At the PBE level, a (100)-oriented film of RuCoSi2 (thickness ≈ 9 Å, Ir substituted for the outermost Ru) shows an average DOS within approximately ±0.2 eV of the Fermi level of 0.680 states/eV per atom.
At the PBEsol level, LaCuCoGe2 (100) (space group No. 119) (6.2 Å slab) shows an average DOS within approximately ±0.2 eV of the Fermi level of 0.709 states/eV per atom.
According to LDA, a 2D sheet of SnCuO2 (space group No. 99) (2 ML) (remark: doubtful) has an average DOS within approximately ±0.2 eV of the Fermi level of 0.331 states/eV per atom.
At the PBEsol level, FeB-type HfSi (001) (7.8 Å slab) shows an average DOS within approximately ±0.2 eV of the Fermi level of 0.791 states/eV per atom.